According to HISS, an O-vacancy defect near the SiO$_{2}$/Si(001) interface, structure 3 (2-coordinated site (all Si) in amorphous SiO$_{2}$, 5.6 Å away from interface 1) (remark: one site in one model; includes a wider rearrangement of the stack; not converged with the cell's size; the same calculation in HSE06 missed its lab check) has a +2/0 trap level above the silicon valence band edge of 0.02 eV.

According to TASK, V_O + H near the HfO$_{2}$/Si(001) interface (1.1 Å inside the amorphous HfO$_{2}$ layer from interface 1, the top (001) Si face) (remark: one site in one model; a metastable level in HSE06; includes a wider rearrangement of the stack; its depth differs with its charge; the same calculation in HSE06 missed its lab check) has a 0/-1 trap level above the silicon valence band edge of 0.46 eV.